First-principles data

Q: What does PBEsol, with HSE06's band energies give for TlScSe2 (R-3m, rhombohedral) (carriers: electrons)?
A: The electron mobility μ_e along the most favorable axis, from full electron–phonon matrix elements is 26 cm²/Vs, the μ_e ⊥ c (tetragonal, trigonal or hexagonal) is 21 cm²/Vs, the electron mobility μ_n parallel to c (tetragonal, trigonal or hexagonal symmetry) is 26 cm²/Vs, the density-of-states-mass-weighted electron mobility is 60 cm²/Vs, the electron momentum scattering time is 11 fs and the absolute value of the Seebeck coefficient S at n = 10¹⁸ cm⁻³ (n-type, same model) is 540 uV/K.